gas-phase ligand exchange Ir(hfac)(CO)2 + BH3 → IrH(CO)2 + BH2OC(CF3)(CHC(CF3)(O)), hfac: hexafluoroacetylacetonate by ωB97X-D3(BJ) => Ir-O distance (reacting bond in the first reactant) 2.05 Å, Ir-O Mayer bond order (reacting bond in the first reactant) 0.88, Hirshfeld charge on the Ir in the first reactant 0.10 e, B-H distance (reacting bond in the second reactant) 1.20 Å, B-H Mayer bond order (reacting bond in the second reactant) 0.98, Hirshfeld charge on the B in the second reactant 0.18 e
the gas-phase protolysis Ir(acac)(cod) + HCOOH → Ir(HCOO)(cod) + Hacac, Hacac: acetylacetone (enol), acac: acetylacetonate, cod: 1,5-cyclooctadiene by ωB97X-D3(BJ) => Ir-O distance (new bond in the first product) 2.15 Å, Ir-O Mayer bond order (new bond in the first product) 0.79, Hirshfeld charge on the Ir in the first product 0.23 e, H-O distance (new bond in the second product) 1.01 Å, H-O Mayer bond order (new bond in the second product) 0.86
product complex of the gas-phase protolysis Ir(hfac)(CO)2 + HCl → IrCl(CO)2 + Hhfac, singlet; Hhfac: hexafluoroacetylacetone (enol), hfac: hexafluoroacetylacetonate by ωB97X-D3(BJ) => Ir-O distance (bond that the reaction breaks) 2.12 Å, Ir-O Mayer bond order (bond that the reaction breaks) 0.24, H-Cl distance (bond that the reaction breaks) 2.20 Å, H-Cl Mayer bond order (bond that the reaction breaks) 0.15, Ir-Cl distance (bond that the reaction forms) 2.34 Å, Ir-Cl Mayer bond order (bond that the reaction forms) 0.66
transition state of the gas-phase protolysis Ir(acac)(CO)2 + CH3SH → Ir(CH3S)(CO)2 + Hacac, singlet path; Hacac: acetylacetone (enol), acac: acetylacetonate by ωB97X-D3(BJ) => Ir-O distance (breaking bond) 2.05 Å, Ir-O Mayer bond order (breaking bond) 0.39, H-S distance (breaking bond) 1.57 Å, H-S Mayer bond order (breaking bond) 0.61, Ir-S distance (forming bond) 2.39 Å, Ir-S Mayer bond order (forming bond) 0.64